Simulation summary

1. interface of SrZr0.25Ti0.75O3 with La0.5Y0.5ScO3, strained to SrZr0.25Ti0.75O3 (001): a dielectric-dependent hybrid + spin-orbit coupling VBM of SrZr0.25Ti0.75O3 relative to La0.5Y0.5ScO3 0.0635 eV, theoretical Eg(SrZr0.25Ti0.75O3) 3.67 eV, theoretical Eg(La0.5Y0.5ScO3) 6.35 eV
2. interface of In0.25Ga0.75As0.75Sb0.25 with GaAs0.5625Sb0.4375, strained to InP (001): HSE06 + spin-orbit coupling CBM of GaAs0.5625Sb0.4375 relative to In0.25Ga0.75As0.75Sb0.25 0.246 eV, VBM of In0.25Ga0.75As0.75Sb0.25 relative to GaAs0.5625Sb0.4375 -0.0895 eV, theoretical Eg(In0.25Ga0.75As0.75Sb0.25) 0.534 eV, theoretical Eg(GaAs0.5625Sb0.4375) 0.690 eV
3. rhombohedral YOF(01-12) with a trigonal Nd2O3(0001) overlayer, lattice match 2: r2SCAN+rVV10 work of interfacial separation 2.02 J/m2, closest atomic contact across the interface 2.32 Å, dipole-induced potential shift at the interface -0.698 eV
4. cubic Li(100) with a cubic Cu(100) overlayer, lattice match 2: r2SCAN+rVV10 work of interfacial separation 2.02 J/m2, closest atomic contact across the interface 2.46 Å, V_CPD 1.55 eV
5. Fm-3m ScS(100) on Fm-3m Mg2Sn(110): r2SCAN+rVV10 (remark: this method failed a lab check: work of separation) work of interfacial separation 0.653 J/m2
6. R-3m CsICl2(0001) on P63/mmc MoTe2(0001), fit 2: r2SCAN+rVV10 with HSE06 band edges VBM of CsICl2 relative to MoTe2 -1.33 eV, CBM of CsICl2 relative to MoTe2 0.672 eV
7. cubic GaAs(100) with a SiO2(001) (I-42d) overlayer: r2SCAN+rVV10 closest atomic contact across the interface 1.85 Å
8. trigonal BaZnO2(10-10) with a tetragonal GeO2(100) overlayer, lattice match 2: r2SCAN+rVV10 work of interfacial separation 0.920 J/m2, closest atomic contact across the interface 1.80 Å, dipole-induced potential shift at the interface 0.921 eV
9. Hf3P (hafnium phosphide) in Cmcm: DFT (r2SCAN) modulus of elasticity in shear 72 GPa, elastic modulus (E) 184 GPa
10. In0.25Ga0.75As0.25Sb0.75/Al0.4375Ga0.5625Sb on InAs(001): HSE06 + spin-orbit coupling CBM of Al0.4375Ga0.5625Sb relative to In0.25Ga0.75As0.25Sb0.75 0.657 eV, VBM of In0.25Ga0.75As0.25Sb0.75 relative to Al0.4375Ga0.5625Sb 0.110 eV, theoretical Eg(In0.25Ga0.75As0.25Sb0.75) 0.347 eV, theoretical Eg(Al0.4375Ga0.5625Sb) 1.11 eV
11. Hf-Ni-Al compound HfNiAl in P-62m: DFT (r2SCAN) theoretical electronic band gap 0.00 eV
12. Fm-3m CaS(100) on R-3m RbTmS2(10-11), fit 2: r2SCAN+rVV10 work of interfacial separation 0.323 J/m2, closest atomic contact across the interface 2.93 Å, dipole-induced potential shift at the interface 1.41 eV